Q: What does hybrid DFT (HSE06) give for the Fe_Ti defect in anatase TiO2 (I41/amd) (charge -2, spin 2, about D2d symmetry, nucleus: Ti with 6 O at 1.87 to 2.02 Å, 3.02 Å from the atom with the most spin, mean of 4 alike) (remark: not checked against measurements)?
A: The quadrupole coupling constant eQV_zz/h for titanium-47 is 3.87 MHz and the electric field gradient asymmetry parameter is 0.68.